crystal; symmetry; case; theory; remark; result
SiC; -; Ge hopping between interstitial positions, 4H, +2 charge state; CCSD(T) embedded in RPA+; this method missed its lab check; migration energy within the (0 0 1) plane 2.05 eV
GaMnLa₃S₇(11-20) surface; P6₃; terminated by La over LaS₂, from the bulk band edges; HSE06; -; CBM depth below vacuum 1.5 eV